compound  case  functional  remark  core-level Cu 2p3/2 binding energy (from the Fermi level, calibrated to one measured line) [eV]  core-level Cu 2p3/2 binding-energy shift (relative to the substrate's own line) [eV]  initial-state part of the Cu 2p3/2 shift (relative to the substrate's own line) [eV]  final-state (screening) part of the Cu 2p3/2 shift (relative to the substrate's own line) [eV]
bare Cu(111)  surface Cu atom (bonded to H and 9 Cu, and to Si of the adsorbate; 0.1 Å above the adsorbate-free surface's top heavy atom) beside the adsorbed product of the step SiH2Cl2 → SiH2Cl* + Cl*, coverage 1.14 per nm²  r²SCAN ΔSCF on r²SCAN+rVV10 geometries  its lab check passed, but had no case like this; the product may have lower forms  933.06  0.25  0.31  -0.06